DFT results

Within LDA, Sr4NiPtCu2P4 (space group Imm2) (remark: doubtful) is found to have a density of states N(E) averaged over approximately EF ± 0.4 eV of 0.339 states/eV per atom. Within v2-sregTM, La3SbBi2 (space group Immm, No. 71) is found to have a density of states N(E) averaged over approximately EF ± 0.4 eV of 0.171 states/eV per atom. Within r2SCAN+D3(BJ), ReMo3S4Se2Te2 (space group P3m1) is found to have a density of states N(E) averaged over approximately EF ± 0.4 eV of 0.242 states/eV per atom, a VRH shear modulus G of 29.81 GPa, a Young's modulus (Voigt–Reuss–Hill average) of 75.34 GPa, an elastic tensor component C11 of 165.1 GPa, an elastic tensor component C12 of 79.14 GPa and an elastic tensor component C13 of 11.23 GPa. Ta5Mo (space group P2/m) was studied in PBEsol, where its density of states N(E) averaged over approximately EF ± 0.4 eV equals 1.108 states/eV per atom. Al5Ni4Ta2Ge (space group I4/mmm, No. 139) was studied in r2SCAN, where its density of states N(E) averaged over approximately EF ± 0.4 eV equals 0.329 states/eV per atom, its frequency of the highest optical mode at Γ in the computed cell equals 344.9 cm^-1 and its mixing enthalpy with respect to P4/mmm TaNi2Al3 and P4/mmm TaNi2Ge3 equals -1.787 meV atom⁻¹. VCr3W2 (space group Amm2) was studied in HSE06, where its density of states N(E) averaged over approximately EF ± 0.4 eV equals 0.378 states/eV per atom, its VRH shear modulus G equals 117.3 GPa, its Young's modulus (Voigt–Reuss–Hill average) equals 309.8 GPa, its frequency of the highest optical mode at Γ in the computed cell equals 393.1 cm^-1, its mixing enthalpy with respect to I4/mmm V2W and I4/mmm Cr2W equals -50.77 meV atom⁻¹ and its Poisson's ratio (Voigt–Reuss–Hill average) equals 0.321. Pb2SiGe3 (space group P3m1) was studied in rev-vdW-DF2, where its density of states N(E) averaged over approximately EF ± 0.4 eV equals 0.165 states/eV per atom. Bf-TiB was studied in BLYP, where its density of states N(E) averaged over approximately EF ± 0.4 eV equals 0.621 states/eV per atom. Within r2SCAN+SOC, InPdNb3Hf (space group P1, No. 1) is found to have a density of states N(E) averaged over approximately EF ± 0.4 eV of 0.763 states/eV per atom. Cr3Si-type PtMo3 was studied in LDA, where its density of states N(E) averaged over approximately EF ± 0.4 eV equals 0.977 states/eV per atom. Within PBEsol, Nb6C2ON3 (space group Cm, No. 8) is found to have a density of states N(E) averaged over approximately EF ± 0.4 eV of 0.156 states/eV per atom. Within LDA, LiNa2 (space group Cmcm, No. 63) is found to have a density of states N(E) averaged over approximately EF ± 0.4 eV of 0.451 states/eV per atom and an enthalpy of mixing ΔH_mix with respect to pure P63/mmc sodium and P63/mmc lithium of 38.63 meV atom⁻¹. Au5V (space group P2/m, No. 10) ((001) in-plane biaxial strain of +1.5%) was studied in PBEsol+SOC, where its density of states N(E) averaged over approximately EF ± 0.4 eV equals 0.719 states/eV per atom, its maximum site-projected spin moment equals 2.264 μB and its max. abs. orbital moment on a single atom equals 0.063 μB. Within r2SCAN, In2B5P3As4 (space group R3m) (remark: doubtful: this method may have relaxed the cell to another structure than the given one) is found to have a density of states N(E) averaged over approximately EF ± 0.4 eV of 0.146 states/eV per atom. Within r2SCAN+SOC, Cd2Ca7SrBa2 (space group I4mm, No. 107) is found to have a density of states N(E) averaged over approximately EF ± 0.4 eV of 1.053 states/eV per atom. Within vdW-DF3-opt2, ordered PtSe1.2Te0.8 (space group P3m1, No. 156) is found to have a density of states N(E) averaged over approximately EF ± 0.4 eV of 0.346 states/eV per atom.